Computed values

MgSeO4 (Pmn21) by BLYP (remark: doubtful: it includes the strain energy of another functional's geometry) => ΔEf -1.33 eV atom⁻¹; vs measured: MgSeO4 (phase not stated): formation enthalpy = -968.51 kJ/mol (298 K)
C2Si3 (Cm) by HSE06 (remark: doubtful) => mean density of states in a window of roughly ±0.2 eV centred on EF 0.136 states/eV per atom